First-principles data

reduced-density amorphous InGaZnO<sub>4</sub> (ρ = 4.75 g cm⁻³), O atom (bonded to 2 In and 1 Ga; 3.97 Å from the defect) at interstitial H (charge -1; as a hydroxyl; nearest metals Zn at 2.5 Å, In at 2.9 Å, Ga at 3.3 Å, Ga at 3.4 Å and Zn at 3.6 Å)
functional: LAK on r2SCAN geometries
remark: such values missed their lab check; a learned potential made the glass; it may ionize in a larger cell; metals trap two of the electrons, and in HSE06 such forms are almost never as stable as charge +1
C_Q(¹⁷O): 4.42 MHz